Computed values

LaLuZr$_2$O$_7$ (No. 74) was studied in DFT-PBEsol (remark: doubtful: the cell and its end members may not have kept one structure), where its energy relative to the composition-weighted average of La$_2$Zr$_2$O$_7$ and Lu$_2$Zr$_2$O$_7$ in their Fd-3m forms equals 5.638 meV atom⁻¹.